Crystal  Space group  Case  Theory  Remark  Electron work function [eV]  experiment
(131) orthorhombic ScSi surface  Cmcm  outer planes as cut: Si2/Sc/Sc/Si2 at depths of 0.0/0.4/1.7/2.1 Å, axes: 4.0 × 9.9 × 3.7 Å  optB88-vdW//rev-vdW-DF2  not checked against measurements  4.62  -
(001) orthorhombic NiSi surface  Pnma  outer planes as cut: Ni/Si/Si/Ni at depths of 0.0/0.6/1.5/2.1 Å, axes: 5.2 × 3.4 × 5.6 Å  optB88-vdW//rev-vdW-DF2  not checked against measurements  4.62  NiSi (Pnma): work function 4.82 eV